DFT results

When a single silicon atom on the (100) face of silver is calculated with r2SCAN+rVV10, the adatom–Ag bond length (shortest) at the most stable site is 2.47 angstrom, the perpendicular height over the clean surface's highest atom, in the most favorable site is 1.28 angstrom, the Bader charge in the most favourable adsorption site is 0.27 e and the absolute Hirshfeld spin moment of the adatom at its most stable site is 0.00 μ_B.